r²SCAN+SOC run on (11-20)-oriented BaRh2Zn surface (space group R3m), t_film = 6.6 Å finished: surface energy = 1.19 J/m²
HSE06 hybrid DFT run on (100)-oriented Ir8Rh surface (space group I4/mmm), t_film = 4.1 Å (remark: doubtful: it includes the strain energy of another functional's geometry) finished: surface energy = 3.24 J/m²